Simulation summary

Crystal, Space group, Functional, Result
In4Se3, "Pnnm, #58", "the study of doping limits (r2SCAN+rVV10, against HSE06's band edges)", "lowest Fermi level attainable by p-type doping, referenced to the VBM 0.27 eV; n-type pinning energy below the CBM -0.22 eV"
PdSeS, "P2_12_12_1, #19", "the study of doping limits (r2SCAN+rVV10, against HSE06's band edges)", "lowest Fermi level attainable by p-type doping, referenced to the VBM -1.34 eV; n-type pinning energy below the CBM -0.10 eV"
Ge2Si13, "P2_1/m, #11", "the study of doping limits (r2SCAN, against HSE06's band edges)", "lowest Fermi level attainable by p-type doping, referenced to the VBM -0.78 eV; n-type pinning energy below the CBM -0.89 eV"
Ba2TiSnO6, Fm-3m, "the study of doping limits (r2SCAN, against HSE06's band edges)", "lowest Fermi level attainable by p-type doping, referenced to the VBM 0.94 eV; n-type pinning energy below the CBM 0.89 eV"
Ga4AuNa3Si8O24, "P2, #3", "the study of doping limits (r2SCAN, against HSE06's band edges)", "lowest Fermi level attainable by p-type doping, referenced to the VBM 0.17 eV; n-type pinning energy below the CBM 4.71 eV"
InMgY3CaSe8, "Pmc2_1, #26", "the study of doping limits (r2SCAN+rVV10, against HSE06's band edges)", "lowest Fermi level attainable by p-type doping, referenced to the VBM 1.11 eV; n-type pinning energy below the CBM 0.85 eV; minimum of the electron and hole doping limits 0.85 eV"
Zr2Ru4PbSn, P4/mmm, "the study of doping limits (r2SCAN, against HSE06's band edges)", "lowest Fermi level attainable by p-type doping, referenced to the VBM -1.11 eV; n-type pinning energy below the CBM 0.25 eV"
In2SrAs2, "P6_3/mmc, #194", "the study of doping limits (r2SCAN+rVV10, against HSE06's band edges)", "lowest Fermi level attainable by p-type doping, referenced to the VBM -1.14 eV; n-type pinning energy below the CBM -0.54 eV"
OsIrSbTeSeS, "Pc, #7", "the study of doping limits (r2SCAN+rVV10, against HSE06's band edges)", "lowest Fermi level attainable by p-type doping, referenced to the VBM 0.66 eV; n-type pinning energy below the CBM -0.44 eV"
HfMgAg2O4, "C2/c, #15", "the study of doping limits (r2SCAN, against HSE06's band edges)", "lowest Fermi level attainable by p-type doping, referenced to the VBM 0.40 eV; n-type pinning energy below the CBM 1.56 eV"
TiCu6Si2S9, "Imm2, #44", "the study of doping limits (r2SCAN, against HSE06's band edges)", "lowest Fermi level attainable by p-type doping, referenced to the VBM -0.26 eV; n-type pinning energy below the CBM 0.14 eV"
Mg4SbTe2I, "I-42m, #121", "the study of doping limits (r2SCAN+rVV10, against HSE06's band edges)", "lowest Fermi level attainable by p-type doping, referenced to the VBM 1.06 eV; n-type pinning energy below the CBM 0.92 eV; minimum of the electron and hole doping limits 0.92 eV"
Al2Ga2ZnMgTe2Se6, "C2, #5", "the study of doping limits (r2SCAN+rVV10, against HSE06's band edges)", "lowest Fermi level attainable by p-type doping, referenced to the VBM 0.90 eV; n-type pinning energy below the CBM 0.95 eV; minimum of the electron and hole doping limits 0.90 eV"
MgMoN2, P63/mmc, "the study of doping limits (r2SCAN+rVV10, against HSE06's band edges)", "lowest Fermi level attainable by p-type doping, referenced to the VBM -2.30 eV; n-type pinning energy below the CBM -0.35 eV"
chalcopyrite InCuTe2, -, "the study of doping limits (r2SCAN+rVV10, against HSE06's band edges)", "lowest Fermi level attainable by p-type doping, referenced to the VBM -0.32 eV; n-type pinning energy below the CBM 0.39 eV"
TaSi4N7, "F-43m, #216", "the study of doping limits (r2SCAN, against HSE06's band edges)", "lowest Fermi level attainable by p-type doping, referenced to the VBM 0.93 eV; n-type pinning energy below the CBM 0.39 eV"
AuLiO2, "P4_2/mmc, #131", "the study of doping limits (r2SCAN, against HSE06's band edges)", "lowest Fermi level attainable by p-type doping, referenced to the VBM 0.36 eV; n-type pinning energy below the CBM -0.15 eV; minimum of the electron and hole doping limits -0.15 eV"
Zr2Cu3LiO6, "C2/m, #12", "the study of doping limits (r2SCAN, against HSE06's band edges)", "lowest Fermi level attainable by p-type doping, referenced to the VBM 0.57 eV; n-type pinning energy below the CBM 1.91 eV"
PdK2S, "Cmcm, #63", "the study of doping limits (r2SCAN, against HSE06's band edges)", "lowest Fermi level attainable by p-type doping, referenced to the VBM -2.31 eV; n-type pinning energy below the CBM 0.62 eV"
IrScSr4Sb2O12, "R-3, #148", "the study of doping limits (r2SCAN, against HSE06's band edges)", "lowest Fermi level attainable by p-type doping, referenced to the VBM 0.72 eV; n-type pinning energy below the CBM 1.50 eV"
Cd4Zn4SeS7, P1, "the study of doping limits (r2SCAN+rVV10, against HSE06's band edges)", "lowest Fermi level attainable by p-type doping, referenced to the VBM -0.24 eV; n-type pinning energy below the CBM -0.27 eV; max(n-type doping limit below CBM, p-type doping limit above VBM) -0.24 eV"
W13Ta3Rb3S32, "P-6, #174", "the study of doping limits (r2SCAN+rVV10, against HSE06's band edges)", "lowest Fermi level attainable by p-type doping, referenced to the VBM 0.77 eV; n-type pinning energy below the CBM 0.81 eV; minimum of the electron and hole doping limits 0.77 eV"
OsRuSi3, "Pbcn, #60", "the study of doping limits (r2SCAN, against HSE06's band edges)", "lowest Fermi level attainable by p-type doping, referenced to the VBM 0.18 eV; n-type pinning energy below the CBM 0.11 eV"
BaSrTeSe, R3m, "the study of doping limits (r2SCAN+rVV10, against HSE06's band edges)", "lowest Fermi level attainable by p-type doping, referenced to the VBM -0.38 eV; n-type pinning energy below the CBM -1.48 eV; max(n-type doping limit below CBM, p-type doping limit above VBM) -0.38 eV"